| compound | symmetry | case | functional | remark | result |
|---|---|---|---|---|---|
| gaseous ZrMe⁺ | - | cation of: methylzirconium | ωB97M-V//ωB97X-D3(BJ) | - | ground-state spin multiplicity 3 |
| charge-compensated Gd/Si co-doped polar orthorhombic HfO2 (Pca2_1) with Gd on 12.5% and Si on 6.25% of cation sites and vacancies on 3.12% of O sites | - | zero external stress, random alloy modelled by one Hf26Gd4Si2O62 SQS | DFT (PBEsol) | not checked against measurements; the polar phase is strongly distorted | Hill bulk modulus 47 GPa; Hill shear modulus 69 GPa |
| 3C-SiC | F-43m | Se on C's site, charge +1, 1 unpaired electron, no free-carrier scattering, 1e20 defects/cm³ | HSE06 (partly with r²SCAN force constants) + T-matrix and Boltzmann transport | the same calculation in r2SCAN missed its lab check on dopants that give free carriers; the defect's scattering is probably a little low; leaves out scattering by the defect's spin or reorientation; may not be converged in the phonon mesh | lattice thermal conductivity at 300 K (free paths limited by boundaries to 20 nm) 30.0 W/(m K); lattice thermal conductivity at 300 K (free paths limited by boundaries to 100 nm) 64.2 W/(m K); lattice thermal conductivity at 300 K (free paths limited by boundaries to 1000 nm) 105 W/(m K) |
| first transition state in the aqueous cleavage of the Si-O bond of Si(OSiH3)(OH)2-OSiH3 (a cluster model of SiO2) by water (helped by ethylenediamine) | - | 3 further explicit waters, etchant at 1 mol/L, associative path; at this point: Si-O forms and 2 H transfers | B3LYP-D4/C-PCM | - | Si-O distance (bond to the leaving group) 1.724 Å; magnitude of the imaginary frequency 507 cm-1; Si-O distance (forming bond) 1.927 Å; angle between the forming bond and the bond to the leaving group 177 degrees |
| Gd-doped polar orthorhombic ZrO2 (Pca2₁) with Gd on 6.25% of cation sites and charge-compensating vacancies on 1.56% of O sites | - | Zr30Gd2O63 SQS (one configuration), (001) film, in-plane strain +1% biaxial, single domain, long axis labelled 1, polarization axis labelled 3 with its sense taken from the fluorite parent | DFT (LDA) | not checked against measurements | elastic constant C11 345 GPa; elastic constant C22 375 GPa; elastic constant C33 365 GPa; elastic constant C23 131 GPa; elastic constant C13 123 GPa; elastic constant C12 139 GPa |
| InGaZnO4 with an amorphous structure | - | Zn atom (bonded to 4 O at 1.93 to 2.03 Å), no defects, quench #5 | DFT (r2SCAN) | such values missed their lab check; a learned potential made the glass | quadrupole coupling C_Q of ⁶⁷Zn -20.7 MHz; field-gradient asymmetry η 0.82 |
| reaction B2* → 2 B* on Ni-terminated δ-Ni2Si(100) (axes b < a < c) | - | - | RPBE//rev-vdW-DF2 | not checked against measurements | reaction energy (each species adsorbed separately) 0.13 eV |
| the gas-phase dissociative ionization e⁻ + Al(AsH3) → Al⁺ + AsH3 + 2 e⁻ | - | - | CCSD(T)//ωB97X-D3(BJ) | not checked against measurements | thermochemical threshold energy at 0 K 6.14 eV |